DFT results

ZrO2 [P42/nmc, tetragonal], Pb-for-Zr substitution by r²SCAN (remark: this charge state isn't settled) -> Bader charge of the Pb atom (defect charge +2) 2.22 e
gaseous ReF3⁻, quartet, anion of: rhenium trifluoride by ωB97X-D3(BJ) -> Hirshfeld charge on the Re atom -0.01 e, least positive Hirshfeld charge on one F atom -0.33 e, most positive Hirshfeld charge on one F atom -0.32 e, Hirshfeld spin population on the Re atom 2.67, lowest Hirshfeld spin population on one F atom 0.08, highest Hirshfeld spin population on one F atom 0.12
amorphous InGaZnO_x (In/Ga/Zn molar ratio 1/3/6), O atom (bonded to 1 In and 3 Zn; 3.27 Å from the defect) at an O vacancy (charge +2; the missing O was bonded to 1 Ga and 3 Zn; nearest metals Ga at 2.1 Å, Zn at 2.4 Å, Zn at 2.4 Å, Zn at 2.6 Å and Zn at 2.9 Å) by r²SCAN (remark: such values missed their lab check; a learned potential made the glass; includes a lasting rearrangement of the glass) -> quadrupole coupling C_Q of ¹⁷O 2.01 MHz, field-gradient asymmetry η 0.26
surface-bound Al(CH3) on the Al-terminated (001) plane of theta-phase CuAl2, slab cell with a surface area of 1.46 nm² by r2SCAN+rVV10//rev-vdW-DF2 (remark: not checked against measurements; the surface itself rearranges) -> mean formation energy per adsorbate (5.5 per nm², against Al(s), CH4(g) and H2(g)) 0.15 eV, mean formation energy per adsorbate (6.8 per nm², against Al(s), CH4(g) and H2(g)) 0.17 eV, mean formation energy per adsorbate (8.2 per nm², against Al(s), CH4(g) and H2(g)) 0.25 eV, mean formation energy per adsorbate (8.9 per nm², against Al(s), CH4(g) and H2(g)) 0.34 eV
gas-phase reaction AlH2(NEt2) → AlH(NEt2) + H by a collision-limit estimate on CCSD(T)//PBE0-D3(BJ) (remark: not checked against measurements) -> log10 of an upper bound on the high-pressure rate constant in s⁻¹ (200 °C) -22.8, log10 of an upper bound on the high-pressure rate constant in s⁻¹ (300 °C) -15.8, log10 of an upper bound on the high-pressure rate constant in s⁻¹ (400 °C) -11.0
clean RuAl(110), Ti atom (bonded to 4 Cl, and to Ru of the surface) of intact adsorbed TiCl4, 1.00 nm⁻² coverage by r2SCAN ΔSCF on r2SCAN+rVV10 geometries (remark: its lab check passed, but had no case like this; partly dissociated, with a bond stretched by over 18%; its calibration, in a metal, may not carry over; at best metastable, as a reacted form is lower; less sure for a transition metal in a compound) -> core-level Ti 2p3/2 binding energy (from the Fermi level, calibrated to one measured line) 454.72 eV
m-HfO2 (111) slab in vacuum (P21/c, 5 cation layers), peroxo groups on both surfaces from 1 additional O per 49 Å² on each by PBEsol on r2SCAN+rVV10 geometries (remark: not checked against measurements) -> surface energy (mean of both faces, relative to the crystal and free O2 at 0 K) 1.47 J/m2, energy relative to the bulk monoclinic (P21/c) phase and free O2 at 0 K 446.0 meV per cation, energy change from the bare film (per O added as a peroxide, taking up O2, negative if favorable) 0.210 eV, magnitude of the difference between its faces' vacuum levels 0.00 eV
scission of surface-bound COOH into surface-bound CO and OH on the Al/Ni termination of NiAl(110) by harmonic transition-state theory on optB88-vdW//rev-vdW-DF2 (remark: the same calculation in rev-vdW-DF2 missed its lab check on barriers) -> log10 of the forward rate constant in s⁻¹ (200 °C) 8.0, log10 of the forward rate constant in s⁻¹ (300 °C) 8.9, log10 of the forward rate constant in s⁻¹ (400 °C) 9.5, log10 of the backward rate constant in s⁻¹ (300 °C, per site at unit coverages) 1.0
C11b MoSi2, Be-for-Mo substitution by RPBE (remark: not checked against measurements) -> lowest principal value of the elastic dipole (positive if it expands the crystal) -4.8 eV, middle principal value of the elastic dipole (positive if it expands the crystal) 0.6 eV, highest principal value of the elastic dipole (positive if it expands the crystal) 0.6 eV
gas-phase fragmentation of Co(O2CH) into atomic cobalt and O2CH by CCSD(T)//ωB97X-D3(BJ) (remark: not checked against measurements) -> bond dissociation energy at 0 K 4.29 eV
a-MoO3 with 4.1 OH/nm² (Mo native oxide model), tetrakis(tert-butoxo)hafnium adsorbed, in-plane cell area 1.46 nm² by transition-state theory on optB88-vdW//r2SCAN+rVV10 (remark: not checked against measurements; one patch of a glass that a learned potential made) -> Arrhenius activation energy of molecular desorption (250 °C) 1.42 eV, log10 of the rate constant of molecular desorption in s⁻¹ (150 °C) 6.1, log10 of the rate constant of molecular desorption in s⁻¹ (250 °C) 9.4, log10 of the rate constant of molecular desorption in s⁻¹ (350 °C) 11.6, log10 of the rate constant of molecular desorption in s⁻¹ (450 °C) 13.1
C2H5 on γ-phase TiAl(110) with Al termination, slab cell with a surface area of 1.37 nm² by RPBE//rev-vdW-DF2 (remark: not checked against measurements; the surface itself rearranges; at best metastable in rev-vdW-DF2; may be far too high, as forms that rebuild the surface were set aside) -> mean formation energy per adsorbate (9.5 per nm², against CH4(g) and H2(g)) 2.80 eV